First-principles data

Co(CO)3(NO)* → Co(CO)3* + NO* on Co/Si-terminated CoSi(100) with 13.7 Si/nm² preadsorbed, 1.17 nm² surface supercell by harmonic transition-state theory on RPBE//rev-vdW-DF2 (remark: the surface itself rearranges; may be too fast, as any rise to the separated fragments isn't counted) -> base-10 logarithm of the reactive sticking coefficient at 300 °C -4.7
aqueous conversion of [Mn(C2H3O2)2(H2O)3] (distorted octahedral, sextet, ligand bound by 3 carboxyl O) to [Mn(C2H3O2)2(H2O)4] (octahedral, sextet, ligand bound by 2 carboxyl O), balanced by liquid water; ligand, in any protonation state: acetate by LC-ωPBE-D3(BJ)/SMD//B3LYP-D4 with no outer waters (remark: not checked against measurements) -> standard ΔG at 25 °C 9.2 kJ/mol
the reaction SiH3CH3* → SiH2CH3* + H* on Si-terminated Mo3Si(110) precovered with 5.9 I per nm², 1.35 nm² cell by RPBE//rev-vdW-DF2 (remark: the layer rearranges into a higher form than its reference, and a lower one may exist; getting through the layer probably has a higher barrier; the reactant is unbound in this method, so this means little) -> activation energy from the adsorbed reactant 1.16 eV
bare Si(100) in the p(2×2) buckled-dimer reconstruction, I atom (bonded to Ti) of intact adsorbed TiI4, θ = 0.85 nm⁻² by r²SCAN ΔSCF on r²SCAN+rVV10 geometries (remark: not checked against measurements; at best metastable, as a reacted form is lower) -> initial-state part of the I 3d5/2 shift (relative to I bonded to Ti in gaseous titanium tetraiodide) -0.50 eV
amorphous ternary oxide containing gallium and zinc in a mole ratio of 1 to 5, Zn atom (neighbours O at 1.86, 2.07 and 2.14 Å; H at 1.61 Å; nearest metal Ga at 2.77 Å; 1.61 Å from the defect) at interstitial H (charge -1; as H on metal; nearest metals Zn at 1.6 Å, Zn at 1.8 Å, Zn at 3.1 Å, Zn at 3.2 Å and Ga at 3.3 Å) by r2SCAN (remark: not checked against measurements; a learned potential made the glass; usually not the lowest form at this charge; without the cell's charged background, about 0.2 eV higher per unit of positive charge; with the core hole its sign may differ) -> ΔEB(Zn 1s, initial state) with respect to the pristine-film Zn average 0.21 eV, Zn 1s binding energy shift in the initial-state approximation, relative to the same atom without the defect -0.08 eV
transfer of one chlorine atom from SiH3Cl* to the surface, leaving SiH3*, on NiSi(111) (Ni/Si-terminated, 2.6 preadsorbed PF3/nm²), 1.16 nm² surface supercell by rev-vdW-DF2 (remark: this method missed its lab check on clean surfaces' barriers) -> ETS − E(separately adsorbed products) 2.01 eV
monoclinic HfO2 (P21/c), Lu on Hf's site next to Zr on Hf's site, charge +1, spin 1, about C1 symmetry, nucleus: Zr with 7 O at 2.07 to 2.18 Å, part of the defect, 3.69 Å from the atom with the most spin by PBEsol on HSE06 geometries (remark: the isotropic part lacks core polarization) -> ⁹¹Zr anisotropic hyperfine coupling constant b (A∥ = a + 2b) -0.24 MHz
CH3CH(CH3)OH adsorbed on the MeCp-precovered Ru(0001) surface (1.9 MeCp/nm²), 1.59 nm² surface supercell by RPBE//rev-vdW-DF2 (remark: the same calculation in rev-vdW-DF2 missed its lab check on clean surfaces) -> adsorption energy E_ads (negative = bound) 0.20 eV
amorphous SiO2 surface with 4.1 OH groups per nm², band of the N-C stretch of CH2 bonded to C and N (mixed with the N-C stretch of CH3 bonded to N; one mode per cell) at the reacting site after the step (O)2Hf(NEtMe)2* + H2O → (O)2Hf(NEtMe)(OH)* + HNEtMe (earlier: Hf(NEtMe)4 binds at O-H and loses NEtMe as HNEtMe, then the grafted group loses NEtMe as HNEtMe to another O-H), 1.5 nm² supercell by PBEsol (remark: one small patch, and a learned potential made the glass; the product may have lower forms) -> avg. bond length (stretching bonds) 1.461 Å
amorphous ternary oxide containing indium and zinc in a mole ratio of 1 to 5, O atom (neighbours Zn at 1.94 Å (which has 4 O), Zn at 2.02 Å (4 O), In at 2.11 Å (5 O), In at 2.31 Å (5 O); 2.4 Å from the defect) at an O vacancy (charge +2; the missing O was bonded to 2 In and 2 Zn; nearest metals Zn at 2.3 Å, Zn at 2.4 Å, In at 2.4 Å, In at 2.7 Å and Zn at 2.9 Å) by LAK on r²SCAN geometries (remark: such values missed their lab check; a learned potential made the glass) -> ¹⁷O NMR quadrupolar coupling parameter C_Q -1.76 MHz, ηQ 0.20
amorphous ternary oxide containing indium and zinc in a mole ratio of 1 to 2, O atom (bonded to 2 In and 2 Zn; 3.08 Å from the defect) at interstitial H (charge -1; as H on metal; nearest metals Zn at 1.6 Å, In at 2.2 Å, Zn at 2.4 Å, Zn at 3.1 Å and In at 3.3 Å) by r2SCAN (remark: such values missed their lab check; a learned potential made the glass; usually not the lowest form at this charge) -> ¹⁷O NMR quadrupolar coupling parameter C_Q 0.95 MHz, ηQ 0.23
MoO2Cl2 adsorbed on fluorinated bixbyite In2O3(111) with 10.1 F per nm², coverage 0.56 per nm², reacted: MoO2FCl2 (with F from the surface, on F and In) by r²SCAN+rVV10 (remark: not checked against measurements; one of several forms of this termination; other products may be lower) -> E_ads for reactive adsorption from the gas phase (negative if exothermic) -1.74 eV
Ga3AlP4 (P-43m), substitutional rhenium on the gallium site (Re_Ga), ordered phase of the alloy by r2SCAN -> shortest Re–P bond length, q = -1 2.31 Å, displacement of Re from the lattice site in charge state -1 0.09 Å
hydrogen interstitial near the h-BN–1L WSe2 interface, site 0.5 Å deep in the WSe2 monolayer from interface 2, bound to 1 N (charge +1) or to 1 B (charge -1) by r²SCAN+rVV10 (remark: one site in one model; includes a wider rearrangement of the stack; not converged with the cell's size; the same calculation in HSE06 missed its lab check) -> +1/-1 transition energy above the valence-band top of single-layer WSe2 1.07 eV
aluminum arsenide (F-43m), recoiling Al atom, one simulation of a primary knock-on atom with 4 bonds to arsenic, 0 K cell of 144 atoms, launched with 24.8 eV roughly 3° off [100] and 53° from head-on toward a bonded neighbor, launch line passing 1.8 Å from the arsenic atom 4.3 Å ahead by r²SCAN molecular dynamics -> time at which the potential energy reaches its maximum 87.4 fs, PKA displacement at the potential energy maximum 4.71 Å, shortest Al-Al interatomic distance in the supercell during the trajectory 1.72 Å, minimum Al–As distance reached in the cell 1.92 Å, shortest As-As interatomic distance in the supercell during the trajectory 3.03 Å
InAl3As4 (P-43m), substitutional molybdenum on the indium site (Mo_In), ordered phase of the alloy by DD-RSH-CAM -> zero-phonon energy for electron capture at a centre of charge +1 1.22 eV, structural relaxation energy after a defect of charge +1 captures an electron 0.22 eV, average vibrational quantum for electron capture by a centre of charge +1 28 meV, HR factor S, lower limit (e⁻ capture, charge state +1) 8.0, classical activation energy for non-radiative electron capture by a centre of charge +1 1.12 eV, luminescence band maximum for radiative capture of an electron by the defect with charge +1 1.00 eV
sodium chloride (Fm-3m), sheared along [1-10] on (110), cell otherwise free to relax by PBEsol -> true shear stress at a shear strain of 1.4% 0.30 GPa, true shear stress at a shear strain of 3.5% 0.74 GPa, true shear stress at a shear strain of 7% 1.41 GPa, true shear stress at a shear strain of 10.5% 1.96 GPa, true shear stress at a shear strain of 14% 2.34 GPa
the aqueous cleavage of the Ge-H bond of Ge(GeH3)3-H (a cluster model of germanium) by water (helped by H3PO4), 3 further explicit waters, etchant at 1 mol/L, direct path with no adduct by r²SCAN-D4/SMD//B3LYP-D4 (remark: this method missed its lab check; the change with temperature is unreliable; ωB97M-V's barriers for Ge and SiGe are far above those from measured etch rates) -> log10 of the reaction rate per bond in 1/s from the Eyring equation at 80 °C with 1 M etchant -9.9, log10 of the reaction rate per bond in 1/s from the Eyring equation at 160 °C with 1 M etchant -7.5
layered hexagonal (held flat) GaN with Lu on 33.3% of the cation sites, clamped to the wurtzite phase's (0001) plane at 0% biaxial strain, one quasi-random Ga32Lu16N48 cell by LDA (remark: not checked against measurements) -> unit-cell parameter a 3.327 Å, c lattice parameter 4.936 Å
reaction AlH3(N(CH3)3)* → AlH2(N(CH3)3)* + H* on Al/Cu-terminated θ-CuAl2(101) by optB88-vdW//rev-vdW-DF2 (remark: the same calculation in rev-vdW-DF2 missed its lab check; the path may not begin at the reactant's pose; it probably has a faster way to split) -> transition-state energy referenced to the vapour-phase reactant -0.89 eV
W(110) with a (2×1) half-layer of O in threefold hollows, band of the W-O stretch of O bonded to Hf and three W (the 3rd highest in wavenumber of 3 such; one mode per cell) at the reacting site after the step HfCl4 → HfCl3* + Cl*, 1.1 nm² supercell by PBEsol (remark: such values missed their lab check in r2SCAN+rVV10; the product may have lower forms) -> harm. freq. 317 cm⁻¹
amorphous InGaZnO4 surface with 6.9 OH groups per nm², band of the bend of OH bonded to Ga (one mode per cell) at the reacting site after the step O-SnMe3* + H2O → O-SnMe2(OH)* + CH4 (earlier: SnMe4 binds at O-H and loses Me as CH4), 1.2 nm² supercell by rev-vdW-DF2 (remark: such values missed their lab check in r2SCAN+rVV10; one small patch, and a learned potential made the glass; the product may have lower forms) -> harm. freq. 1018 cm⁻¹
the reaction AlH(CH3)2* → AlH(CH3)* + CH3* on Al/Ni-terminated NiAl(110) precovered with 1.2 iPr-dad per nm², 1.64 nm² cell, iPr-dad: 1,4-diisopropyl-1,4-diazabutadiene by r²SCAN+rVV10//rev-vdW-DF2 (remark: this method puts whole depositions too far uphill) -> reaction energy for separately adsorbed reactants and products 0.21 eV
NH2/H-terminated AlN(10-10) (one NH2 on each top-layer Al, one H on each top-layer N), N atom (in H7N3Ta; bonded to 3 H and Ta) of the adsorbed product of the step N-H* + N-Ta(NH2)4* → (N)2Ta(NH2)3* + NH3 (earlier: TaCl5 binds at N-H and loses Cl as HCl, then NH3 replaces the grafted group's Cl with NH2, releasing HCl (four times)), θ = 1.08 nm⁻² by HSE06 ΔSCF on r²SCAN+rVV10 geometries (remark: its lab check passed, but had no case like this; one NH2 had gained or lost an atom beforehand, which the equation doesn't show; the product may have lower forms) -> N 1s core ionization energy (relative to the vacuum level of the surface with no adsorbate, calibrated using one experimental peak) 405.52 eV, N 1s relative binding energy (substrate line set to zero) 4.58 eV
GaN(10-10), with one F on each top Ga and one H on each top N, etch step *Ga + *NH2 + HF(g) → *Ga-F + NH3(g) (HF turning NH2 into NH3; once the site has reacted with 1 HF), 0.99 nm² cell by r²SCAN+rVV10 -> ZPE(adsorbed reactant state) − ZPE(separated reactants) 0.08 eV, ZPVE term in ΔEr (sep. reactants → sep. products) -0.03 eV
gaseous Zn(O2CH)2, name: bis(formato)zinc by binary-encounter-Bethe (BEB) theory on Hartree-Fock orbitals with an ωB97M-V threshold (remark: this method missed its lab check) -> peak value of the total electron ionisation cross-section Q_ion 10.9 Å²
vapor-phase conversion of Ga(C2H5)F2 and Zn(C2H5)2 into Ga(C2H5)2F and Zn(C2H5)F by exchange of ligands by collision-limit rate theory on CCSD(T)//ωB97X-D3(BJ) (remark: not checked against measurements; no saddle was found, and the real rate may be far lower; the pair may be trapped as a complex) -> log10 of an upper bound on the high-pressure-limit rate coefficient in cm³ molecule⁻¹ s⁻¹ at 100 °C -9.6, log10 of an upper bound on the high-pressure-limit rate coefficient in cm³ molecule⁻¹ s⁻¹ at 200 °C -9.6, log10 of an upper bound on the high-pressure-limit rate coefficient in cm³ molecule⁻¹ s⁻¹ at 300 °C -9.6, log10 of an upper bound on the high-pressure-limit rate coefficient in cm³ molecule⁻¹ s⁻¹ at 400 °C -9.7
Al2O3/Al0.25Ga0.75N(0001) interface, Ga atom (bonded to 1 F at 1.83 Å and 3 N at 1.92 to 1.93 Å; bonded to the added F; 1.1 Å into the Al0.25Ga0.75N from the interface at the Ga face (0001) of Al0.25Ga0.75N) at a Ga dangling bond (backed by three N) with added F (charge 0; 0.2 Å into the Al0.25Ga0.75N from the interface at the Ga face (0001) of Al0.25Ga0.75N) in a stack by HSE06 (remark: one small model of the interface; the glass has partly ordered) -> ground-state IAO charge of Ga 0.98 e
vapor-phase conversion of HfHCl3 and BH3 into HfH2Cl2 and BH2Cl by exchange of ligands by collision-limit rate theory on ωB97M-V//ωB97X-D3(BJ) (remark: not checked against measurements; no saddle was found, and the real rate may be far lower; the pair may be trapped as a complex) -> log10 of an upper bound on the high-pressure-limit rate coefficient in cm³ molecule⁻¹ s⁻¹ at 100 °C -23.7, log10 of an upper bound on the high-pressure-limit rate coefficient in cm³ molecule⁻¹ s⁻¹ at 200 °C -20.4, log10 of an upper bound on the high-pressure-limit rate coefficient in cm³ molecule⁻¹ s⁻¹ at 300 °C -18.2, log10 of an upper bound on the high-pressure-limit rate coefficient in cm³ molecule⁻¹ s⁻¹ at 400 °C -16.7
gas-phase dissociative ionization e⁻ + LaCl2(NMe2) → LaCl2 + NMe2⁺ (rearranged) + 2 e⁻ by ωB97M-V//ωB97X-D3(BJ) (remark: not checked against measurements) -> thermodynamic threshold (T = 0 K) 9.54 eV
Ti(OiPr)4 adsorbed on bare In0.5Ga0.5As(110), intact molecule, surface coverage 0.51 nm^-2 by RPBE-D3//r²SCAN+rVV10 (remark: the same calculation in r2SCAN+rVV10 missed its lab check; the alloy is an ordered stand-in) -> adsorption energy (negative if bound) -1.27 eV
titanium nitride (Fm-3m), adsorbed atomic H on the (100) surface, surface: vicinal (501) (no reconstruction), step-edge direction: [010], terrace width: 10.5 Å, coverage: 1 H per 8.4 Å of step by r²SCAN+rVV10 on rescaled PBEsol geometries (remark: this method missed its lab check; a single point with large forces left, so relaxing it would change the energy) -> step-edge binding energy Eb (most favourable terrace site to most favourable step site, positive for attraction to the step) 1.00 eV, change in step energy per unit length on moving H from the terrace to the step -118 meV/Å, log₁₀ of the step/terrace Boltzmann population ratio per site at 25 °C (lowest-energy site of each, dilute limit) 17.0, log₁₀ of the step/terrace Boltzmann population ratio per site at 200 °C (lowest-energy site of each, dilute limit) 10.7, log₁₀ of the step/terrace Boltzmann population ratio per site at 400 °C (lowest-energy site of each, dilute limit) 7.5